NbC in Fm-3m, Bi migration by the vacancy mechanism, on C's site, paired with a vacancy of C / r2SCAN (remark: not checked against measurements; activation energies built on it missed their lab check) / migration barrier (in all three dimensions) 3.39 eV / top of the highest hop in which the guest moves (above the lowest guest-vacancy pair) 2.87 eV
diffusion of the pair of substitutional Sn and a vacancy on Si sites along the coincidence interface of tetragonal MoSi2(110) with Ti-terminated TiN(111), 4:9 lattice match, 0.1° rotation, strains of 0.9% and 0.6% in TiN / RPBE (remark: the same calculation in r2SCAN missed its lab check; an idealized interface) / migration barrier (along [-111]) 2.47 eV / migration barrier (in the plane, perpendicular to [-111]) 2.47 eV / migration barrier in the easiest direction minus the bulk's 1.66 eV
diffusion of the F interstitial or interstitialcy along the Σ5 (310)[001] symmetric tilt grain boundary in rock-salt TiN / r2SCAN (remark: not checked against measurements) / migration barrier (along [001]) 2.30 eV
C-type Sc2O3, vacancy-mediated yttrium diffusion on the scandium sublattice, path: the lowest for long-range travel along one line, charge -3 / PBEsol (remark: not checked against measurements) / migration barrier 2.58 eV
diffusion of the interstitial O in bulk tetragonal WSi2 / RPBE (remark: the same calculation in r2SCAN missed its lab check) / migration barrier 0.88 eV
Ti2CN in I4_1/amd, platinum diffusion via vacancies, ordered alloy, substitutional on the Ti site, paired with a Ti vacancy / RPBE on r2SCAN geometries (remark: not checked against measurements; activation energies built on it missed their lab check) / migration barrier (in all three dimensions) 3.45 eV / top of the highest hop in which the guest moves (above the lowest guest-vacancy pair) 1.59 eV
diffusion of the interstitial H along the Σ5 (001) twist grain boundary in diamond-cubic Si, charge state -1 / PBEsol (remark: not checked against measurements; no finite-size charge correction; a filled level lies in the conduction band, so the defect's own charge may not be the cell's) / migration barrier (along [-130]) 1.08 eV / migration barrier in the easiest direction minus the bulk's 0.37 eV
diffusion of the pair of substitutional Si and a vacancy on Hf sites in bulk monoclinic HfO2, charge state -4 / DD-PBE0 (remark: the same calculation in r2SCAN missed its lab check; no finite-size charge correction) / migration barrier 4.28 eV
TiSi in Pnma, Ti migration by the vacancy mechanism, self-diffusion, axes b < c < a / r2SCAN (remark: not checked against measurements; activation energies built on it missed their lab check) / migration barrier (in all three dimensions) 3.54 eV
TaC in Fm-3m, osmium diffusion via vacancies, substitutional on the Ta site, paired with V_Ta / optB86b-vdW on r2SCAN geometries (remark: not checked against measurements; activation energies built on it missed their lab check) / migration barrier (in all three dimensions) 4.79 eV / top of the highest hop in which the guest moves (above the lowest guest-vacancy pair) 3.24 eV
RuTi in Pm-3m, osmium diffusion via vacancies, substitutional on the Ti site, paired with V_Ti / optB86b-vdW on r2SCAN geometries (remark: not checked against measurements; an upper bound; activation energies built on it missed their lab check) / migration barrier (in all three dimensions) 2.82 eV / top of the highest hop in which the guest moves (above the lowest guest-vacancy pair) 1.82 eV
Ag in Fm-3m, Al migration by the vacancy mechanism, path: the lowest for long-range travel, on Ag's site, paired with a vacancy of Ag / r2SCAN / migration barrier 0.51 eV
IrAl in Pm-3m, zinc diffusion via vacancies, substitutional on the Al site, paired with V_Al / RPBE on r2SCAN geometries (remark: not checked against measurements; an upper bound; activation energies built on it missed their lab check) / migration barrier (in all three dimensions) 2.14 eV / top of the highest hop in which the guest moves (above the lowest guest-vacancy pair) 1.77 eV
TiC in Fm-3m, diffusion of interstitial beryllium / optB86b-vdW on r2SCAN geometries (remark: not checked against measurements) / migration barrier (in all three dimensions) 2.00 eV / solution energy at the highest saddle (against bulk Be) 4.33 eV